Simulation summary

1. Bi2Sb2SeTe5, sheet, +3% uniaxial strain along a shortest lattice vector, other dimensions held: DFT (PBEsol) energy difference ΔE with respect to the unstrained lattice 4.904 meV/atom, uniaxial stress (tension positive) 1.744 N/m
2. cubic As1 Nb3 (space group Pm-3n), under +3.38% shear between [001] and [110]: DFT (PBEsol) mean nearest-neighbour (NN) spacing 2.610 Å, shortest As–X distance (X in the first shell) 2.816 Å, maximum distance from As to its first-shell neighbors 2.867 Å
3. monoclinic B6 N1 P5 (space group Cm), under +4.5% shear between [100] and [010]: DFT (PBEsol) conduction-band effective mass 0.36 m₀
4. orthorhombic C1 N2 Ta3 (space group Amm2), uniaxial [100] strain of +0.8%: DFT (PBEsol) cell volume per atom 11.5 Å3/atom
5. GeSi2O6 (space group C222), -0.5% uniaxial strain along [001]: PBE0 computed Eg^dir 7.479 eV
6. orthorhombic Ag1 Ca1 O2 (space group Cmme): DFT (PBE) (remark: doubtful: it includes the strain energy of another functional's geometry) formation energy from the elements -1.54 eV per atom
7. rhombohedral Re1 S1 Te1 (space group R3m), +1% equibiaxial strain in (0001): r²SCAN+D3(BJ) strain perpendicular to the (0001) plane -1.063 %
8. rhombohedral Ge1 Pt4 Si3 (space group R3m): MACE-MPA-0 (machine-learned potential) cell volume per atom 15.3 Å3/atom
9. trigonal Ge2 Mg1 O5 Zr1 (space group P3m1), -0.75% equibiaxial strain in (0001): rVV10 mh* (harmonic average over directions) 4.617 m₀, energy difference ΔE with respect to the unstrained lattice 1.324 meV/atom, average in-plane stress (tensile positive) -1.880 GPa
10. monoclinic Al1 As2 Ga1 (space group Cm), -1% equibiaxial strain in (001): DFT (r2SCAN) cell volume per atom 22.5 Å3/atom
11. orthorhombic C1 N2 Ti3 (space group Immm), +2.4% equibiaxial strain in (010): MACE-MPA-0 (machine-learned potential) energy difference ΔE with respect to the unstrained lattice 20.70 meV/atom, average in-plane stress (tensile positive) 13.38 GPa
12. monoclinic Mo1 Se6 Zr2 (space group C2/m): DFT (LDA) (remark: not the ground state; doubtful: it includes the strain energy of another functional's geometry) formation energy from the elements -1.00 eV per atom